DFT results

r²SCAN+rVV10 run on P63/mmc Ti(0001) on Fm-3m SrO(100) finished: minimum distance across the interface d_min = 1.99 Å, potential step due to the interface dipole = 4.35 eV
r²SCAN+rVV10 run on tetragonal TaP (103) on orthorhombic ScAlN2 (010) [wurtzite (10-10)], coincidence cell 3 (remark: this method failed a lab check: work of separation) finished: work of separation = 2.19 J/m^2